Relaxed structures from a DFT study of Ga on Al's site near the interface of Al2O3 on Al0.25Ga0.75N(0001)

They can include metastable forms and reference structures, such as a clean host or a free molecule. Learned potentials proposed many of the starting structures, and made any amorphous part.

A periodic cell (Al70Ga57H4N75O79, charge -1, net moment 1 μB), relaxed in HSE06:
285
Lattice="11.4785 0 0 -0.4415 11.47 0 -0.3357 -0.4538 23.5157" pbc="T T T"
N 3.487 0.887 0.005
N 5.572 3.183 0.024
N 2.52 4.001 0.114
N 10.943 4.798 0.117
N 7.831 5.503 0.064
N 0.797 10.093 0.056
N 0.348 1.685 0.197
N 8.709 2.404 0.189
N 4.702 6.293 0.198
N 6.912 8.599 0.183
N 3.941 9.331 0.25
N 6.528 0.165 0.314
N 1.729 7.084 0.277
N 10.034 7.844 0.324
N 9.109 10.92 0.327
Al 5.167 1.463 0.721
Ga 2.176 2.179 0.721
Ga 7.331 3.736 0.701
Ga 10.476 3.01 0.758
Ga 4.311 4.466 0.762
Ga 1.216 5.258 0.808
Ga 9.56 6.002 0.811
Ga 6.528 6.77 0.781
Al 3.479 7.576 0.845
Ga 2.559 10.628 0.757
Ga 10.952 11.342 0.808
Al 8.273 0.709 0.89
Ga 0.349 8.356 0.852
Ga 8.659 9.092 0.901
Al 5.656 9.839 0.862
N 5.162 1.397 2.666
N 2.145 2.17 2.696
N 10.507 2.972 2.707
N 7.385 3.731 2.691
N 4.306 4.492 2.72
N 6.511 6.803 2.735
N 3.389 7.563 2.731
N 5.651 9.894 2.746
N 2.543 10.672 2.717
N 10.939 11.373 2.75
N 8.231 0.682 2.763
N 1.23 5.306 2.757
N 9.601 6.016 2.764
N 0.385 8.31 2.792
N 8.716 9.091 2.815
Al 6.491 0.185 3.339
Al 3.435 0.933 3.334
Ga 5.626 3.196 3.322
Ga 2.54 3.977 3.344
Ga 3.858 9.369 3.347
Ga 0.358 1.699 3.356
Ga 8.725 2.478 3.354
Ga 10.94 4.749 3.383
Ga 7.82 5.508 3.362
Ga 4.743 6.285 3.352
Al 1.674 7.047 3.375
Ga 10.06 7.808 3.385
Ga 6.944 8.581 3.407
Ga 0.801 10.119 3.398
Ga 9.156 10.89 3.396
N 6.515 0.18 5.239
N 3.399 0.897 5.252
N 0.306 1.723 5.314
N 8.777 2.477 5.313
N 5.638 3.214 5.28
N 2.539 3.978 5.296
N 10.921 4.708 5.342
N 7.804 5.547 5.315
N 4.789 6.316 5.31
N 1.659 7.037 5.273
N 10.029 7.84 5.336
N 3.833 9.388 5.298
N 0.82 10.129 5.343
N 9.166 10.838 5.348
N 6.982 8.563 5.358
Ga 8.28 0.682 5.925
Ga 5.169 1.43 5.901
Ga 2.091 2.194 5.944
Al 10.498 2.958 5.946
Ga 7.409 3.734 5.917
Ga 4.314 4.508 5.891
Ga 1.218 5.254 5.949
Ga 9.599 6.027 5.923
Al 6.523 6.808 5.911
Ga 3.423 7.583 5.916
Ga 0.343 8.329 5.937
Al 8.729 9.086 5.933
Ga 5.625 9.87 5.914
Al 2.546 10.633 5.922
Ga 11.383 -0.079 5.963
N 4.266 4.498 7.835
N 6.529 6.809 7.8
N 8.749 9.102 7.83
N 2.564 10.609 7.824
N -0.06 -0.048 7.923
N 8.28 0.708 7.886
N 5.156 1.447 7.854
N 2.055 2.23 7.925
N 10.494 2.905 7.858
N 7.434 3.702 7.872
N 1.25 5.228 7.928
N 9.615 6.013 7.866
N 3.429 7.626 7.871
N 0.345 8.318 7.888
N 5.581 9.879 7.863
Ga 5.624 3.237 8.438
Ga 4.754 6.301 8.414
Ga 6.958 8.621 8.437
Ga 6.498 0.194 8.501
Ga 3.392 0.923 8.508
Al 0.327 1.692 8.541
Al 8.746 2.451 8.457
Al 2.569 3.972 8.479
Ga 10.906 4.719 8.503
Ga 7.838 5.525 8.466
Ga 1.676 7.054 8.507
Ga 10.055 7.795 8.505
Al 3.854 9.381 8.467
Ga 0.807 10.097 8.535
Ga 9.192 10.889 8.499
N 8.775 2.473 10.342
N 4.768 6.28 10.337
N 5.603 3.272 10.379
N 2.654 3.981 10.393
N 7.809 5.539 10.418
N 6.936 8.701 10.375
N 3.854 9.416 10.367
N 9.214 10.885 10.45
N 6.462 0.208 10.467
N 3.367 0.891 10.481
N 0.301 1.684 10.495
N 10.873 4.699 10.478
N 1.692 7.029 10.486
N 10.06 7.762 10.455
N 0.85 10.045 10.504
Ga 7.404 3.719 10.914
Ga 1.232 5.199 10.888
Ga 5.122 1.514 11.024
Al 10.456 2.934 11.039
Al 4.383 4.563 10.984
Ga 6.503 6.869 10.956
Ga 3.493 7.599 10.969
Ga 8.747 9.109 10.997
Al 5.593 9.911 10.985
Ga 8.282 0.691 11.052
Ga 2.083 2.23 11.06
Ga 0.339 8.256 11.144
Al 2.552 10.602 11.108
Ga -0.058 -0.182 11.18
Ga 9.538 6.011 11.169
H 8.322 0.734 12.593
O 1.154 4.985 12.721
O 6.603 7.35 12.724
O 5.334 9.908 12.728
O 4.742 2.019 12.849
O 7.336 3.368 12.751
O 4.739 4.761 12.753
O 3.881 7.482 12.774
O 9.071 8.961 12.823
O 10.407 2.973 12.869
O 2.592 10.785 12.907
O 1.879 2.422 12.991
O 8.999 6.112 13.009
O -0.241 10.726 12.992
O 0.235 7.873 13.054
Al 5.693 3.382 13.624
Al 8.161 7.648 13.553
Al 8.759 2.846 13.744
Al 0.516 3.552 13.66
Al 5.326 8.295 13.69
Al 3.996 6.041 13.794
Al 0.835 6.367 13.782
Al 4.166 10.736 13.831
Al 10.58 9.193 13.939
Al 3.33 2.158 13.981
Al 1.144 11.151 14.184
O 8.698 1.278 14.625
O -0.369 5.36 14.599
O 2.412 6.166 14.646
O 5.554 0.396 14.816
O 4.155 3.524 14.844
Al 9.329 5.704 14.79
O 6.97 8.562 14.752
O 5.107 6.78 14.912
O 4.249 9.307 14.865
O 3.111 0.681 14.99
O 9.024 3.953 15.047
O 9.591 7.601 14.987
O 0.449 0.798 15.063
O 6.695 2.907 15.083
O 0.757 9.65 15.121
O 9.486 10.193 15.115
Al 10.176 0.444 15.255
Al 7.053 1.082 15.434
O 0.843 3.351 15.395
O 7.522 5.848 15.533
Al 8.015 9.539 15.836
Al 6.515 7.238 16.003
Al 7.504 4.135 16.18
Al -0.12 4.739 16.323
Al 4.523 0.748 16.35
Al 2.36 6.34 16.416
O 7.279 11.007 16.402
Al 0.553 1.929 16.552
Al 4.358 3.852 16.585
Al 4.033 9.025 16.553
O 2.52 8.091 16.723
O 10.316 1.279 16.776
O 9.746 5.69 16.815
Al 0.996 9.103 16.765
O 0.747 6.13 16.871
Al 9.645 7.469 16.9
O 6.16 1.329 17.034
O 7.988 8.17 16.974
O 3.822 2.257 17.127
O 5.933 4.41 17.227
O 5.314 7.946 17.218
O 3.275 5.105 17.283
O 10.815 8.766 17.287
O 3.959 10.657 17.294
O -0.208 3.407 17.543
O 8.493 3.699 17.665
Al 7.172 0.28 17.927
Al 9.616 2.382 17.947
O 1.519 1.324 17.989
O 1.573 9.8 18.349
O 8.497 1.096 18.642
Al 9.076 5.247 18.552
Al 3.243 2.232 18.797
O 9.727 7.125 18.855
Al 5.065 7.589 18.94
Al 5.878 4.555 19.046
Al 10.28 9.196 18.961
Al 1.525 -0.093 19.089
O 5.906 10.698 19.08
O 2.088 3.593 19.201
Al 2.929 5.211 19.239
O 8.686 10.006 19.192
Al 4.087 10.57 19.211
O -0.627 10.912 19.153
Al 0.265 3.375 19.331
O 4.643 5.929 19.294
O 3.74 8.734 19.253
O 1.69 6.561 19.351
Al 9.859 0.381 19.548
O 3.397 0.525 19.461
O 10.561 2.059 19.471
O 4.746 3.222 19.514
O 10.644 4.855 19.47
Al 1.946 8.364 19.519
O 7.514 5.14 19.555
Al -0.182 6.574 19.681
Al 7.115 9.602 19.72
O 6.486 8.018 19.808
O 0.123 8.426 19.942
O 1.581 -0.354 21.003
O 6.63 1.943 21.129
O 0.532 3.542 21.211
O 3.042 5.032 21.167
O 3.975 10.526 21.181
O 9.337 0.476 21.27
O 2.045 8.583 21.338
O 3.38 2.202 21.415
Al 5.189 2.86 21.403
O 8.924 3.831 21.45
O 5.785 4.678 21.407
O 10.812 6.289 21.446
Al 3.174 0.373 21.541
Al 7.577 5.071 21.505
O 7.235 9.674 21.49
O 8.008 6.855 21.6
O 4.812 7.558 21.593
O 10.025 9.18 21.615
Al 0.472 9.513 21.623
Al 2.222 3.557 21.749
Al 10.585 4.477 21.725
Ga 8.289 2.02 21.777
Al 4.459 5.812 21.849
Al 6.612 7.999 21.757
Al 3.662 8.922 21.902
Al 9.623 7.453 22.014
Al 8.753 10.372 22.027
H -0.002 1.207 22.693
H 6.222 -0.311 22.806
H 1.362 6.653 22.774

A periodic cell (Al141Ga113H8N150O158, charge +1, net moment 1 μB), relaxed in HSE06:
570
Lattice="11.037 11.47 0 -11.92 11.47 0 -0.3357 -0.4538 23.5157" pbc="T T T"
N -8.428 12.356 0.015
N 3.046 12.358 0.016
N 5.126 14.65 0.021
N -6.346 14.652 0.04
N 2.527 3.998 0.114
N -0.532 4.798 0.087
N -3.634 5.503 0.051
N 0.799 10.095 0.067
N 2.08 15.47 0.118
N -0.972 16.266 0.128
N -4.078 16.967 0.073
N 0.355 21.562 0.057
N 0.357 1.681 0.194
N 4.707 6.294 0.202
N -4.557 8.599 0.184
N 6.918 8.599 0.179
N -0.088 13.155 0.206
N -3.196 13.871 0.159
N 4.267 17.762 0.205
N 1.731 7.085 0.276
N -1.438 7.845 0.318
N -7.531 9.331 0.256
N 3.939 9.328 0.25
N -2.364 10.924 0.327
N 9.113 10.922 0.316
N -5.385 11.636 0.321
N 6.086 11.626 0.315
N 1.292 18.553 0.285
N -1.88 19.316 0.322
N 8.272 13.888 0.44
Al -6.746 12.93 0.73
Al 4.727 12.928 0.726
Ga -9.732 13.648 0.724
Ga 1.736 13.651 0.728
Ga -4.572 15.191 0.692
Ga 6.863 15.226 0.673
Ga -0.947 3.026 0.758
Ga 1.223 5.262 0.795
Ga -1.907 6.005 0.802
Ga -4.945 6.776 0.777
Al 3.482 7.574 0.848
Ga -8.915 10.623 0.759
Ga 2.562 10.626 0.762
Ga -0.525 11.343 0.812
Ga -1.446 14.477 0.762
Ga -7.601 15.939 0.767
Ga 3.865 15.938 0.764
Ga 0.777 16.728 0.812
Ga -2.352 17.472 0.815
Ga -5.385 18.236 0.779
Ga -0.964 22.809 0.809
Ga 0.353 8.357 0.853
Ga -2.811 9.097 0.897
Ga 8.664 9.084 0.896
Al -5.815 9.84 0.864
Al 5.653 9.827 0.862
Al 7.817 12.119 0.92
Al -3.638 12.19 0.885
Al 3.042 19.047 0.85
Ga -0.088 19.823 0.854
N -0.959 2.972 2.71
N 4.309 4.492 2.725
N 1.232 5.303 2.748
N -4.959 6.799 2.73
N 6.517 6.801 2.734
N 3.392 7.56 2.733
N -5.823 9.892 2.749
N 5.652 9.889 2.747
N -8.933 10.67 2.719
N 2.546 10.669 2.722
N 10.942 11.37 2.75
N -6.754 12.866 2.673
N 4.725 12.864 2.67
N -9.771 13.639 2.697
N 1.707 13.641 2.702
N -1.41 14.442 2.712
N -4.529 15.198 2.689
N 6.946 15.199 2.683
N 3.869 15.959 2.722
N 2.953 19.032 2.736
N -1.871 6.013 2.755
N 0.388 8.308 2.792
N -2.758 9.091 2.813
N 8.72 9.089 2.812
N -0.535 11.372 2.753
N 7.791 12.135 2.785
N -3.683 12.154 2.762
N 0.794 16.774 2.763
N -2.313 17.486 2.767
N -0.054 19.779 2.794
Ga 2.544 3.977 3.343
Ga -7.615 9.368 3.349
Al -5.422 11.655 3.34
Al -8.48 12.401 3.337
Al 2.995 12.402 3.337
Ga 8.288 13.944 3.349
Ga -6.287 14.666 3.322
Ga 5.187 14.662 3.322
Ga 2.102 15.447 3.347
Ga 0.366 1.693 3.36
Ga -0.532 4.753 3.384
Ga -3.65 5.507 3.356
Ga 4.748 6.285 3.353
Al 1.677 7.045 3.373
Ga -1.415 7.808 3.381
Ga -4.53 8.581 3.404
Ga 6.948 8.579 3.408
Ga 3.86 9.365 3.35
Ga 0.804 10.117 3.399
Ga -2.32 10.891 3.394
Ga 9.166 10.879 3.408
Al 6.045 11.647 3.351
Ga -0.082 13.169 3.358
Ga -3.191 13.947 3.356
Ga -0.976 16.219 3.385
Ga -4.095 16.975 3.359
Ga 4.307 17.754 3.35
Al 1.236 18.516 3.378
Ga -1.855 19.276 3.387
Ga 0.365 21.585 3.4
N -5.403 11.65 5.241
N 6.074 11.648 5.247
N 0.31 1.721 5.314
N -2.699 2.476 5.308
N 2.54 3.977 5.295
N -0.554 4.707 5.34
N -3.67 5.543 5.308
N -6.687 6.314 5.308
N 4.791 6.315 5.31
N 1.662 7.034 5.272
N -1.447 7.837 5.33
N -7.643 9.388 5.299
N 3.836 9.387 5.3
N -10.656 10.128 5.345
N 0.822 10.127 5.343
N -2.309 10.839 5.345
N -8.519 12.368 5.254
N 2.96 12.368 5.255
N -0.132 13.193 5.315
N -3.142 13.948 5.315
N -6.28 14.685 5.28
N 5.2 14.683 5.278
N 2.1 15.447 5.298
N -0.996 16.178 5.343
N -4.113 17.016 5.313
N 1.22 18.507 5.276
N -1.888 19.31 5.337
N -4.493 8.562 5.354
N 6.986 8.563 5.358
N 9.172 10.837 5.354
Ga 2.095 2.193 5.946
Al -0.977 2.958 5.945
Ga -4.067 3.733 5.915
Ga 4.317 4.508 5.891
Ga -1.877 6.027 5.921
Al -4.951 6.806 5.907
Al 6.527 6.807 5.912
Ga -8.052 7.583 5.915
Ga 3.426 7.581 5.916
Ga 0.345 8.327 5.935
Al -2.747 9.086 5.928
Al 8.731 9.084 5.939
Ga -5.85 9.869 5.913
Ga 5.628 9.867 5.919
Al -8.93 10.633 5.926
Al 2.548 10.632 5.924
Ga 7.841 12.15 5.926
Ga -3.638 12.151 5.924
Ga -6.747 12.9 5.901
Ga 4.73 12.899 5.905
Ga 1.652 13.663 5.946
Al -1.42 14.429 5.947
Ga -4.509 15.205 5.918
Ga 3.875 15.977 5.891
Ga -2.319 17.497 5.924
Ga -0.096 19.798 5.94
Ga -0.09 -0.082 5.969
Ga 1.222 5.254 5.95
Ga -0.534 11.39 5.962
Ga 0.778 16.725 5.951
N 4.268 4.499 7.833
N -4.946 6.806 7.795
N 6.531 6.811 7.8
N -2.727 9.1 7.824
N 8.751 9.102 7.835
N -8.914 10.609 7.827
N 2.566 10.609 7.825
N 3.828 15.966 7.832
N -0.057 -0.049 7.926
N 2.057 2.23 7.923
N -0.981 2.906 7.856
N -4.042 3.701 7.867
N 1.251 5.227 7.926
N -1.862 6.012 7.861
N -8.048 7.624 7.869
N 3.432 7.624 7.869
N 0.347 8.316 7.883
N -5.895 9.877 7.861
N 5.585 9.879 7.865
N -0.501 11.42 7.919
N -3.638 12.178 7.883
N 7.843 12.178 7.885
N -6.763 12.918 7.853
N 4.718 12.916 7.855
N 1.615 13.699 7.923
N -1.423 14.377 7.859
N -4.485 15.174 7.871
N 0.808 16.698 7.927
N -2.305 17.485 7.866
N -0.094 19.789 7.89
Ga -6.722 6.299 8.411
Ga 4.758 6.301 8.418
Ga -4.518 8.618 8.433
Ga 6.959 8.621 8.445
Ga -6.295 14.708 8.44
Ga 5.185 14.706 8.44
Al 0.33 1.692 8.543
Al -2.73 2.452 8.459
Al 2.572 3.972 8.48
Ga -0.571 4.72 8.502
Ga -3.638 5.523 8.464
Ga 1.679 7.054 8.505
Ga -1.422 7.795 8.501
Al -7.624 9.38 8.469
Al 3.856 9.38 8.469
Ga -10.669 10.097 8.543
Ga 0.808 10.096 8.532
Ga -2.286 10.888 8.497
Ga 9.194 10.889 8.505
Ga -5.421 11.665 8.499
Ga 6.061 11.663 8.505
Ga -8.526 12.393 8.511
Ga 2.953 12.393 8.509
Al -0.114 13.161 8.54
Al -3.174 13.922 8.458
Al 2.129 15.441 8.478
Ga -1.016 16.19 8.504
Ga -4.082 16.997 8.47
Ga 1.236 18.524 8.508
Ga -1.863 19.266 8.508
N -2.701 2.476 10.342
N -6.71 6.278 10.331
N 4.77 6.283 10.341
N -3.146 13.944 10.342
N 2.653 3.981 10.393
N -3.667 5.536 10.413
N -1.417 7.761 10.448
N -4.539 8.697 10.367
N 6.937 8.705 10.381
N -7.627 9.416 10.368
N 3.854 9.418 10.367
N -2.266 10.885 10.445
N -6.318 14.745 10.377
N 5.163 14.74 10.379
N 2.208 15.451 10.39
N -4.114 17.013 10.42
N 0.304 1.687 10.496
N -0.601 4.701 10.473
N 1.694 7.029 10.48
N -10.628 10.048 10.512
N 0.849 10.045 10.498
N 9.216 10.891 10.455
N -5.461 11.678 10.463
N 6.026 11.68 10.47
N -8.554 12.364 10.482
N 2.928 12.363 10.479
N -0.139 13.154 10.494
N -1.048 16.172 10.476
N 1.251 18.499 10.483
N -1.859 19.235 10.456
Ga -4.073 3.718 10.919
Ga 1.235 5.201 10.889
Ga -4.974 6.865 10.95
Ga -4.517 15.19 10.917
Ga 0.789 16.67 10.89
Al -1.02 2.937 11.039
Al 4.383 4.565 10.99
Ga 6.503 6.874 10.97
Ga -7.983 7.597 10.968
Ga 3.495 7.602 10.971
Ga -2.732 9.108 10.995
Ga 8.748 9.113 11.002
Al -5.882 9.907 10.977
Al 5.591 9.914 10.997
Ga -6.798 12.988 11.025
Ga 4.684 12.982 11.026
Al -1.466 14.405 11.04
Al 3.94 16.032 10.98
Ga 2.084 2.232 11.068
Ga 0.339 8.257 11.138
Al -8.924 10.607 11.119
Al 2.551 10.602 11.107
Ga -3.64 12.161 11.053
Ga 7.845 12.167 11.06
Ga 1.643 13.7 11.059
Ga -0.102 19.727 11.147
Ga -1.939 6.011 11.163
Ga -11.977 11.294 11.19
Ga -0.503 11.287 11.177
Ga -2.386 17.485 11.169
H -3.604 12.192 12.593
H 7.897 12.227 12.604
O 1.157 4.984 12.721
O -4.87 7.334 12.717
O 6.6 7.375 12.735
O -6.129 9.893 12.721
O 5.316 9.929 12.738
O 4.292 16.22 12.748
O 0.701 16.457 12.721
O -7.595 7.472 12.77
O 3.873 7.49 12.775
O -2.406 8.953 12.818
O -7.188 13.501 12.843
O -4.588 14.841 12.75
O 6.899 14.834 12.756
O -7.189 16.237 12.761
O -2.841 20.445 12.827
O -1.071 2.978 12.868
O -8.872 10.804 12.921
O 2.578 10.789 12.902
O 4.311 13.469 12.857
O -1.517 14.444 12.869
O 1.868 2.418 12.999
O -2.466 6.106 13.002
O 0.237 7.872 13.043
O -0.25 10.724 12.986
O 1.442 13.893 12.988
O -2.926 17.596 13.002
O -0.675 22.222 13.006
O -0.205 19.351 13.054
Al -3.315 7.639 13.548
Al 5.252 14.848 13.622
Al -6.233 14.856 13.627
Al -3.758 19.139 13.565
Al -2.71 2.841 13.745
Al 0.511 3.558 13.669
Al -6.145 8.276 13.684
Al 5.313 8.316 13.698
Al -3.168 14.318 13.749
Al 0.073 15.019 13.658
Al 3.993 6.052 13.798
Al 0.839 6.371 13.776
Al -7.293 10.71 13.818
Al 3.552 17.501 13.793
Al 0.389 17.84 13.785
Al -0.903 9.189 13.938
Al 4.148 10.763 13.851
Al -1.336 20.68 13.943
Al -8.594 13.626 13.986
Al 2.89 13.623 13.979
Al 1.138 11.14 14.173
Al -10.345 11.175 14.215
O -0.357 5.356 14.6
O -3.229 12.747 14.624
O -0.818 16.842 14.607
O 1.968 17.63 14.644
O 2.406 6.169 14.654
O -4.503 8.552 14.745
O 8.264 12.763 14.671
Al -2.14 5.702 14.784
O 6.959 8.587 14.772
O -6.404 11.876 14.809
O 3.71 14.991 14.84
Al -2.6 17.177 14.779
O -6.367 6.765 14.908
O 5.1 6.795 14.915
O -7.216 9.293 14.859
O 4.228 9.32 14.872
O 5.142 11.852 14.853
O -7.769 14.984 14.858
O -1.875 7.595 14.985
O 2.702 12.131 14.977
O -8.866 12.186 15.028
O -2.897 15.429 15.049
O -2.344 19.065 14.989
O 0.394 0.783 15.131
O -2.447 3.948 15.054
O 0.748 9.643 15.119
O -1.995 10.192 15.113
O 9.467 10.178 15.131
O 0.017 12.265 15.062
O -5.225 14.377 15.079
O 6.248 14.385 15.092
O 0.311 21.128 15.128
Al -1.743 11.915 15.248
Al 9.693 11.889 15.332
O 0.812 3.328 15.413
Al -4.886 12.55 15.423
O 0.395 14.823 15.393
O -3.947 5.853 15.524
Al 6.617 12.577 15.464
O -4.404 17.322 15.536
Al -3.469 9.54 15.828
Al 7.997 9.55 15.872
Al -4.964 7.236 15.997
Al 6.505 7.241 16.005
Al -3.979 4.149 16.171
Al -4.421 15.606 16.18
Al -0.125 4.726 16.321
Al -0.567 16.213 16.326
Al 2.353 6.337 16.425
O -4.22 11.002 16.388
Al -7.422 12.223 16.358
Al 4.09 12.215 16.362
Al 1.919 17.803 16.415
Al -7.441 9.02 16.546
O 7.341 11.052 16.488
Al 0.545 1.9 16.584
Al 4.022 9.024 16.559
Al 0.109 13.403 16.551
Al -7.569 15.316 16.598
Al 3.916 15.323 16.579
O -8.952 8.085 16.717
O 2.505 8.092 16.736
O -1.73 5.681 16.813
Al 0.989 9.113 16.768
O -1.601 12.75 16.771
O -2.178 17.168 16.842
Al 0.563 20.565 16.768
O -1.216 1.18 16.915
O 0.751 6.092 16.904
Al -1.835 7.467 16.896
O 0.309 17.596 16.878
Al -2.279 18.943 16.888
O -3.487 8.173 16.972
O -5.776 12.798 17.026
O -3.938 19.641 16.993
O 5.729 12.823 17.066
O 3.385 13.725 17.125
O -6.16 7.941 17.216
O 5.306 7.948 17.225
O -8.114 13.729 17.166
O -5.989 15.875 17.236
O 5.491 15.892 17.221
O 3.28 5.114 17.294
O -0.667 8.761 17.301
O -7.522 10.65 17.289
O 3.969 10.657 17.311
O 2.835 16.571 17.287
O -1.096 20.223 17.285
O -0.652 14.879 17.546
O -0.237 3.374 17.552
O -2.999 3.706 17.673
O -3.432 15.168 17.664
Al -1.846 2.436 17.944
Al -4.758 11.75 17.913
Al -2.309 13.85 17.939
Al 6.713 11.78 17.981
O 1.08 12.804 17.994
O -10.466 12.806 18.055
O -9.884 9.787 18.353
O 1.564 9.809 18.357
Al -2.397 5.272 18.558
O -3.431 12.564 18.631
Al -2.844 16.707 18.554
Al 2.792 13.699 18.79
O -1.761 7.087 18.855
Al -6.404 7.588 18.938
Al 5.061 7.582 18.945
O 7.951 12.691 18.865
Al -8.605 13.719 18.866
O -2.187 18.632 18.885
Al -1.188 9.229 18.965
Al 5.425 16.035 19.035
Al -1.638 20.608 18.965
O 8.682 10.049 19.112
O -5.571 10.701 19.079
O 5.908 10.705 19.111
Al -10.363 11.361 19.103
Al 1.083 11.389 19.099
Al -6.023 16.018 19.053
O 2.116 3.595 19.212
Al 2.927 5.229 19.24
O -2.787 10.015 19.216
Al -7.386 10.561 19.205
Al 4.08 10.567 19.225
O -0.631 10.938 19.172
O 1.649 15.062 19.212
Al 2.486 16.681 19.24
O -1.029 22.327 19.16
Al 0.3 3.343 19.335
O 4.651 5.918 19.308
O -7.727 8.728 19.264
O 3.737 8.732 19.267
Al -0.18 14.845 19.332
O 4.203 17.4 19.3
O 1.688 6.567 19.362
O 1.252 18.025 19.359
O -0.997 2.08 19.52
O -0.819 4.825 19.483
Al 1.938 8.371 19.523
Al 9.465 11.773 19.468
O -8.514 11.986 19.457
O 2.953 11.997 19.469
O -1.375 13.54 19.475
O -7.112 14.663 19.547
O 4.324 14.684 19.518
O -1.282 16.328 19.48
Al 1.518 19.825 19.527
O -3.965 5.109 19.568
Al -2.078 11.868 19.561
O -4.387 16.591 19.576
Al -0.179 6.57 19.675
Al -4.364 9.605 19.722
Al 7.13 9.584 19.693
Al -0.616 18.04 19.696
O -4.983 8.016 19.808
O 6.496 8.005 19.797
O 0.109 8.424 19.942
O -0.299 19.888 19.961
Ga 7.93 13.522 20.804
O -10.327 11.116 21.014
O 1.136 11.125 21.016
O 0.547 3.503 21.207
O 3.042 5.036 21.173
O -7.492 10.529 21.189
O 3.973 10.53 21.191
O 8.918 11.938 21.207
O 6.21 13.427 21.183
O -5.202 13.473 21.232
O 0.092 15.006 21.215
O 2.605 16.5 21.173
O -9.42 8.582 21.347
O 2.036 8.591 21.342
O -2.631 11.999 21.288
O -2.554 3.776 21.392
O -0.672 6.28 21.439
O -8.519 13.665 21.407
O 2.949 13.673 21.426
Al -6.685 14.328 21.438
Al 4.745 14.341 21.405
O 5.342 16.146 21.424
O -6.128 16.153 21.429
Al -3.908 5.06 21.52
O -4.242 9.677 21.493
O 7.258 9.664 21.462
O -2.987 15.239 21.482
Al -4.332 16.514 21.521
O -1.108 17.75 21.459
O -3.464 6.846 21.599
O -6.654 7.557 21.601
O 4.818 7.561 21.592
O -1.454 9.198 21.624
Al 0.469 9.523 21.634
Al -8.734 11.836 21.554
Al 2.731 11.846 21.55
O -3.909 18.31 21.606
O -1.904 20.656 21.596
Al 0.039 20.977 21.619
Al 2.242 3.551 21.748
Al -0.881 4.462 21.684
Al 6.621 7.992 21.748
Al 1.783 15.026 21.749
Al -1.335 15.935 21.734
Al -4.857 7.998 21.755
Al -3.587 13.509 21.78
Al 4.464 5.814 21.85
Al -7.804 8.923 21.905
Al 3.659 8.92 21.9
Al 4.018 17.285 21.854
Al -1.851 7.46 22.007
Al -2.732 10.396 22.024
Al 8.753 10.389 22.016
Al -2.296 18.922 22.01
H 0.013 1.206 22.691
H -0.433 12.68 22.703
H 1.368 6.661 22.773
H -5.691 11.163 22.813
H 5.79 11.157 22.807
H 0.925 18.121 22.782
